First-principles data

ZnTa2O6 (Imm2), (110) surface, ending in half a plane of O over O and Ta, from the bulk band edges by r²SCAN => EA 4.22 eV
ScAl2F9(01-11) surface (P-3m1, trigonal), half a layer of F termination above F and ScAl2F6, from the bulk band edges by HSE => EA 3.19 eV
Tl2AlF5 (Cmcm), (100) surface, ending in half a plane of Tl over F, from the bulk band edges by r²SCAN => EA 2.02 eV
CdZn4Te4Se (Imm2), (152) surface, ending in Zn4Te4 over CdSe, from the bulk band edges by r2SCAN+rVV10 => EA 3.88 eV
Cd4ZnTe5 (R3m), (11-20) surface, ending in Cd4ZnTe5 over Cd4ZnTe5, from the bulk band edges by r2SCAN+rVV10 => EA 4.30 eV
SrZnNiF6(10-11) surface (P-31c, trigonal), F termination above F and Zn, from the bulk band edges by r2SCAN+U => EA 2.24 eV
NaHoSe2(10-14) surface (R-3m, rhombohedral), NaHoSe2 termination above NaHoSe2, from the bulk band edges by HSE (remark: 4f levels left out) => EA 2.86 eV
BaMgF4(110) surface (Cmc21, orthorhombic), F termination above Ba, from the bulk band edges by HSE => EA -0.79 eV
strontium fluorapatite (Sr5(PO4)3F), (0001) face, half a layer of Sr termination above 3 O, from the bulk band edges by r²SCAN => EA -0.35 eV
K6Na3AlSb4(10-10) surface (P63/mmc, hexagonal), Na termination above Al, from the bulk band edges by HSE => EA 1.61 eV
MgZnSeS(10-14) surface (R3m, rhombohedral), Zn termination above SeS, from the bulk band edges by HSE => EA 3.35 eV
rutile-type CoF2(110) surface, F termination above Co2F2, from the bulk band edges by r2SCAN+U => EA 3.73 eV
CsSeCN (Pnma), (100) surface, ending in Se over CsC, from the bulk band edges by HSE => EA 1.02 eV
YSc3O6(10-1) surface (P21/m, monoclinic), ScO termination above O, from the bulk band edges by r²SCAN => EA 3.76 eV
monoclinic LaTaO4(012) surface, O termination above 2 O, from the bulk band edges by HSE => EA 2.61 eV
ThCr2Si2-type BaZn2P2(101) surface, P termination above Zn, from the bulk band edges by HSE => EA 4.27 eV